Compound, Case, Theory, "r(Ge–Cl) (newly formed bond, product) [Å]", "r(Ge–H) (newly formed bond, product) [Å]"
H/Ge(100)-(2×1) with H-Ge-Ge-H dimers, "etch step (*Ge)2(*GeH)GeBr + HCl(g) → (*Ge)2GeBrCl + *GeH2 (HCl breaking the Ge-Ge dimer bond), 1.28 nm² surface cell", r²SCAN+rVV10, 2.21, 1.54